{"compound": "CeScGe", "space_group": "I4/mmm", "method": "DFT (r2SCAN)", "density [g/cm³]": 5.66, "energy above competing phases [meV/atom]": -16, "cohesive energy [eV/atom]": 4.74, "states at Fermi level [per eV per atom]": 0.69}
{"compound": "Li6BN3", "space_group": "Cm", "method": "DFT (r2SCAN)", "formation energy [eV/atom]": -0.7}
{"compound": "TmS2", "space_group": "P21/c", "method": "hybrid DFT (HSE06)", "remark": "4f levels left out", "computed band gap [eV]": 1.0}
{"compound": "monticellite (CaMgSiO4)", "space_group": "Pnma", "experiment": "formation enthalpy = -2250 kJ/mol (monticellite, 298 K)", "method": "DFT (r2SCAN)", "formation energy [eV/atom]": -3.2}
{"compound": "CaAu2Si2", "space_group": "I4/mmm", "method": "DFT (r2SCAN)", "density [g/cm³]": 8.63, "cohesive energy [eV/atom]": 4.16, "states at Fermi level [per eV per atom]": 0.26}
{"compound": "TiCrF6", "space_group": "I4/mmm", "method": "r2SCAN+U", "mean voltage of filling it with K [V]": 2.82}
{"compound": "Fe3O4", "space_group": "I41/amd", "system": "transition: Curie", "method": "PBE+U linear response", "Curie-Weiss temperature by linear response [K]": -538, "magnon bandwidth by linear response [meV]": 89, "spin-wave stiffness by linear response [meV Å²]": 152}
{"compound": "GaFe4LiO8", "space_group": "R3m", "method": "DFT (r2SCAN)", "volume [Å³/atom]": 10}
{"compound": "Fe2BrF5", "space_group": "P4/nbm", "method": "r2SCAN+rVV10", "magnetic moment [μB/atom]": 0.0}
{"compound": "VIr2", "space_group": "Immm", "method": "DFT (PBE)", "shear modulus [GPa]": 148.7, "Young's modulus [GPa]": 383}
{"compound": "AgRuMg2", "space_group": "Fm-3m", "method": "DFT (r2SCAN)", "formation energy [eV/atom]": 0.0}
{"compound": "NbNi2Ba3O9", "space_group": "Cm", "method": "r2SCAN+U", "remark": "the magnetic order is undecided", "largest atomic moment [μB]": 0.99, "magnetisation [T]": 0.06, "lead of parallel spins over the best other order [meV per magnetic atom]": 0.0}
{"compound": "Pt2PdS6", "space_group": "P-31m", "method": "HSE06+D3", "formation energy [eV/atom]": -0.3}
{"compound": "AlInSb2", "space_group": "I-42d", "method": "hybrid DFT (HSE06)", "computed band gap [eV]": 1.2}
{"compound": "CoF3", "space_group": "Cmmm", "experiment": "CoF3 (hexagonal, R-3c): density = 3.88 g/cm³", "method": "hybrid DFT (HSE06)", "computed least direct gap [eV]": 3.74, "density [g/cm³]": 3.50}
{"compound": "Li2SrEuP2", "space_group": "P-3m1", "method": "DFT (r2SCAN)", "largest atomic moment [μB]": 6.86, "magnetisation [T]": 0.63, "size of the spin polarisation at Fermi level [%]": 100, "lead of parallel spins over the best other order [meV per magnetic atom]": 2}
{"compound": "V8LiO16", "space_group": "P1", "method": "r2SCAN+U", "formation energy [eV/atom]": -2.4}
{"compound": "Li3B2Cl9", "space_group": "P-1", "method": "r2SCAN+rVV10", "density [g/cm³]": 2.00, "energy above competing phases [meV/atom]": 26, "cohesive energy [eV/atom]": 3.65}
{"compound": "IrSrBaH5", "space_group": "P-4m2", "method": "DFT (r2SCAN)", "formation energy [eV/atom]": -0.7}
{"compound": "ScV2B6", "space_group": "P6/mmm", "method": "DFT (PBE)", "formation energy [eV/atom]": -0.8}
{"compound": "Ni3MgB2", "space_group": "P6/mmm", "system": "spin polarisation off", "method": "DFT (r2SCAN)", "volume [Å³/atom]": 10}
{"compound": "ZnCo2V", "space_group": "Fm-3m", "method": "DFT (r2SCAN)", "energy above competing phases [meV/atom]": -59, "states at Fermi level [per eV per atom]": 0.35}
{"compound": "Co2O(PO4)", "space_group": "P1", "method": "r2SCAN+U", "computed band gap [eV]": 1.3}
{"compound": "PtIrLu2", "space_group": "Fm-3m", "method": "DFT (PBE)", "magnetic moment [μB/atom]": 0.0}